Simulation summary

formula	space group	theory	remark	net spin moment [μB per atom]
K₃Mg₃Al₅Ir₄O₂₄	No. 149	r2SCAN+rVV10	the magnetic order is undecided	0.00